{"compound": "Pd5CuIn4", "space_group": "P4/mmm", "method": "PBEsol", "electronic density of states near the Fermi level (within about 0.2 eV) [states/eV per atom]": 0.373}
{"compound": "BaMnCoP2", "space_group": "I-4m2", "system": "(100) surface, 3.8 Å thick film", "method": "HSE06", "electronic density of states near the Fermi level (within about 0.2 eV) [states/eV per atom]": 0.142, "DOS spin polarization near EF [%]": 100, "largest on-site spin moment [μ_B]": 4.008}
{"compound": "Rh4NiZn", "system": "(100) film, about 13 Å thick (on the ordered crystal's own axes), with Fe for the outermost Ni", "method": "r²SCAN", "electronic density of states near the Fermi level (within about 0.2 eV) [states/eV per atom]": 1.163, "DOS spin polarization near EF [%]": 2.87, "largest on-site spin moment [μ_B]": 3.444}
{"compound": "LaIrGe2", "space_group": "Cmcm", "system": "(001) surface, 8.7 Å thick film", "method": "HISS", "electronic density of states near the Fermi level (within about 0.2 eV) [states/eV per atom]": 0.448}